With r2SCAN, we obtain for the (0001) surface plane of Zr3NO [R-3] (5.2 Å film) a surface energy of 1.72 J/m2. With r2SCAN+rVV10, we obtain for intermetallic Pd2Au5Ag [Pbam] a density of states within about 0.4 eV of the Fermi level of 0.329 states/eV per atom. Calculations on MnGe2 (manganese germanide) [I4/mcm] with r2SCAN yield a lattice constant a of 5.991 Å, a lattice constant c of 5.004 Å, a density of 7.404 g/cm³, a mean distance to the nearest neighbour of 2.554 Å and a shortest distance between two atoms of 2.502 Å. Calculations on Y4ScSiTe5 [C2/m] with r2SCAN yield a mean distance from Sc to its 6 nearest neighbours of 2.996 Å and a mean distance from Y to its 6 nearest neighbours of 3.038 Å. With PBEsol, we obtain for the (1 1 0) surface plane of Pb4SSe2Te [P4/mmm] (12.3 Å film) a surface energy of 0.13 J/m2. With HSE06, we obtain for NbPtB (niobium platinum boride) [Cmcm] a density of states within about 0.4 eV of the Fermi level of 0.296 states/eV per atom. With rev-vdW-DF2, we obtain for a neutral B-site vacancy (VB) (3-fold site) in CaW2B6 (calcium tungsten boride) [Immm] (27-atom cell) a density of states within about 0.4 eV of the Fermi level of 0.312 states/eV per atom. With LDA, we obtain for a neutral Se-site vacancy (VSe) (next to 1 Sn and 2 Ta) in TaSn3S4Se4 [P2/m] (24-atom cell) a density of states within about 0.4 eV of the Fermi level of 0.207 states/eV per atom. Calculations on Al-site Mg (MgAl) (site 1 of 4) in Al7P6As [Imm2] (1 in 14) with BLYP (remark: doubtful: the moment doesn't fit the electron count, so bands are partly filled on this k-mesh) yield a net spin moment of the cell of 0.624 μB and a largest spin moment on one atom of 0.115 μB. Calculations on the (0 0 1) surface plane of intermetallic MgTbNi [Cmcm] (9.9 Å film) with PBEsol yield a net moment of 2.01 μB/atom. With HSE03, we obtain for the (11-20) surface of Ni2CuAl2 [R3m] (8.0 Å film) (remark: doubtful: it includes the strain energy of another functional's geometry) a surface energy of 1.59 J/m2. Calculations on TaMoSiC3 [Cm] with r2SCAN yield a lattice constant a of 5.521 Å, a lattice constant b of 3.186 Å, a lattice constant c of 8.453 Å, a density of 7.617 g/cm³, a mean distance to the nearest neighbour of 1.981 Å and a mean distance from Mo to its 4 nearest neighbours of 2.062 Å.